First-principles data

Formula & System & Functional & Remark & C_Q (e²qQ/h) of ⁷¹Ga [MHz] \\
\hline
Ga-Zn-O in the amorphous phase (Ga:Zn at. ratio 5:1) & Ga atom (bonded to 4 O; to 5 O without the defect; 2.86 Å from the defect) at interstitial H (charge +1; as a hydroxyl; nearest metals Ga at 2.4 Å, Ga at 2.4 Å, Ga at 2.4 Å, Ga at 2.5 Å and Ga at 2.9 Å) & HSE06 on r2SCAN geometries & such values missed their lab check; a learned potential made the glass & -7.5 \\